Computed values

GGA-PBEsol run on La2In intermetallic (Pnma), (010) facet, 5.5 Å film finished: work function = 3.0 eV
GGA-PBEsol run on Sc2RuNi (Fm-3m), (110) surface, 6.7 Å film finished: work function = 4.1 eV
GGA-PBEsol run on Ag4In (R-3m), (10-11) surface, 7.7 Å film finished: work function = 4.1 eV
r²SCAN run on (100)-oriented C1 Cr2 Sc2 Si2 surface (C2/m), 8.5 Å film (remark: doubtful) finished: work function = 3.6 eV
LDA run on Pd4Au5 intermetallic (I4/mmm), (100) facet, 8.5 Å film (remark: doubtful) finished: work function = 5.3 eV
HSE06 run on LaYIrGa intermetallic (Amm2), (010) facet, 8.3 Å film finished: work function = 2.7 eV
optB88-vdW run on YAuSi (yttrium gold silicide) (P6_3mc), (11-20) facet, 6.4 Å film finished: work function = 4.1 eV
GGA-PBEsol run on La3Rh2PtSn3 intermetallic (P-62m), (10-10) facet, 6.5 Å film finished: work function = 2.6 eV